Calculated properties

Compound & Symmetry & Case & Theory & Remark & Result \\
\hline
Zn4MnS5(510) slab & Cm & Zn4MnS5 termination above Zn4MnS5 & DFT-r2SCAN & - & mean surface energy 0.57 J/m²; mean tensile surface stress averaged over directions 0.2 N/m \\
YSc3(BO3)4(11-23) slab & R32 & O termination above 3 O, from the bulk band edges & DFT-r2SCAN & - & ionization energy 7.12 eV \\
RbHfF5 & Cmce & niobium-for-hafnium substitution & r2SCAN with HSE06 band edges & - & unpaired electrons (charge +1) 0.00; unpaired electrons (charge 0) 1; unpaired electrons (charge -1) 2 \\
RbTmO2 & R-3m & interstitial O & r2SCAN with HSE06 band edges & - & unpaired electrons (charge +1) 1; unpaired electrons (charge 0) 0.00; unpaired electrons (charge -1) 1; unpaired electrons (charge -2) 0.00 \\
BaSr2AlO4F & I4/mcm & nitrogen-for-oxygen substitution & DFT-HSE06 & - & transition level above valence band (0/-1) 2.59 eV; transition level below conduction band (0/-1) 3.52 eV \\
GaNH2 & P3m1 & - & r2SCAN+rVV10 & - & exfoliation energy 36.2 meV/Å²; exfoliation energy 79 meV/atom; layer step in vacuum level 3.51 eV; layer thickness between outermost nuclei 3.27 Å; layer strain when freed -0.3 % \\
clinopyroxene MgGeO3 & C2/c & Al on Mg's site, site 4e at 0 0.09 0.25, in the growth that favours it most & r2SCAN with HSE06 band edges & further charges may be stable & formation energy with Fermi level in mid gap -0.46 eV \\
cubic ZrW2O8 & P213 & aluminum-for-zirconium substitution, in the growth that favours it most & r2SCAN with HSE06 band edges & further charges may be stable & formation energy with Fermi level at valence band top (charge 0) 1.91 eV; formation energy with Fermi level at valence band top (charge -1) 3.67 eV \\
ordered Hg0.5Cd0.5O(31-1) slab & C2/m & O termination above HgCd & DFT-r2SCAN & - & outer atoms move out from slab middle (O) -0.01 Å \\
orthorhombic Fe3B(100) slab & Pnma & Fe termination above B & DFT-r2SCAN & - & work function 4.02 eV \\
BiScS3 & P21/m & bismuth on the scandium site, in the growth that favours it most & r2SCAN+rVV10 with HSE06 band edges & further charges may be stable & formation energy with Fermi level in mid gap 0.24 eV \\
BaAgAs & P63/mmc & arsenic self-interstitial & DFT-HSE06 & further charges may be stable & transition level above valence band (0/-1) 0.00 eV; transition level below conduction band (0/-1) 0.69 eV \\